Formula; Symmetry; Case; Method; Result
ZrCrSi₄C₆; Pmm2; -2% uniaxial strain parallel to [001]; DFT-r2SCAN; "density of states within about 0.4 eV of the Fermi energy 0.139 states/eV per atom; spin polarization near the Fermi level 58.25 %; largest local spin magnetic moment μ_spin 2.103 μB; strain energy per atom 3.609 meV per atom; σ_uniaxial (tensile > 0) -4.937 GPa"
CoPt₂Pd₅; I4/mmm; spin polarisation off; DFT-PBEsol; density of states within about 0.4 eV of the Fermi energy 1.869 states/eV per atom